r²SCAN-D4//ωB97X-D3(BJ) predicts that the gas-phase dissociation GaCl3(CO) → GaCl2(CO) + Cl (remark: not checked against measurements) has a bond dissociation energy at 0 K of 4.24 eV.